When Ru3Co2Si5 (R-3m, No. 166) is calculated with PBEsol+DMFT, the largest long-lived d-shell local moment in the paramagnetic state is 0.399 μB, the largest unscreened (instantaneous) d-shell local moment is 1.395 μB and the mass enhancement factor is 1.469.
When Ba2Sc2O5 (Pbam, No. 55) (at 8 GPa) is calculated with GLLB-SC, the theoretical band gap is 6.0 eV.
When MgHgZn2Te4 (R3m) is calculated with HSE06, the cell volume per atom is 32 Å³/atom.
When Mg7S2Te5 (R3m) is calculated with MACE-MPA-0 (machine-learned potential), the ΔEf is -1.0 eV atom⁻¹.
We ran BEEF-vdW on Y4HfN5 (I4/m) and found that its near-Fermi-level density of states (DOS, window half-width ≈ 0.2 eV) is 0.144 states/eV per atom.
We ran rVV10 on C3H6N10Se3 (P1, No. 1) (at 2 GPa) and found that its theoretical band gap is 0.2 eV.
We ran HSEsol+SOC on Y4CoPtPd (P2/m, No. 10) and found that its near-Fermi-level density of states (DOS, window half-width ≈ 0.4 eV) is 0.464 states/eV per atom.
We ran r2SCAN+rVV10 on HfTi2Se6 (C2/m, No. 12) and found that its average of the 6 shortest interatomic distances from the Ti site is 2.567 Å.
We ran HISS on Y4PdAu2Zn (R-3m, No. 166) (-1% uniaxial strain along [11-20]) and found that its theoretical band gap is 0.0 eV.
Measurements on GaSb (F-43m) find a longitudinal speed of sound of 4.26 km/s (298 K), a transverse speed of sound of 2.52 km/s and a Debye temperature of 265 K (bulk value). When zinc-blende GaSb (F-43m, No. 216) is calculated with r2SCAN, the isotropic aggregate VP is 4.145 km s⁻¹, the S-wave velocity of the polycrystalline material is 2.404 km s⁻¹ and the Debye temperature from elastic constants is 259.0 K.
When Cs2RbAsF6 (Fm-3m, No. 225) (+1.2% biaxial strain in the (110) plane) is calculated with PBEsol, the E_strained − E_unstrained is 0.733 meV atom⁻¹ and the mean in-plane normal stress in the tension-positive convention is 0.466 GPa.
When C10H10Br2N2 (P-1, No. 2) (at 3 GPa) is calculated with rVV10 (remark: doubtful), the hole conductivity effective mass (directional harmonic mean) is 2.232 mₑ.
We ran PBEsol on AgCoI4 (C2, No. 5) and found that its volumetric mass density is 5.446 g cm⁻³, its mean nearest-neighbor separation is 2.522 Å, its a-axis length is 8.439 Å, its length of lattice vector b is 11.44 Å, its lattice parameter c is 5.988 Å and its conventional-cell β is 134.7 degrees.
We ran HSE12s on Sr2RuAgZn6 (C2/m, No. 12) and found that its near-Fermi-level density of states (DOS, window half-width ≈ 0.2 eV) is 0.341 states/eV per atom.
When ScTiCu4Ga2 (P4/mmm, No. 123) is calculated with MACE-MPA-0 (machine-learned potential), the ΔEf is -0.1 eV atom⁻¹.
We ran r2SCAN+D4 on C18H14O2Se2 (P-1, No. 2) and found that its hole conductivity effective mass (directional harmonic mean) is 1.471 mₑ.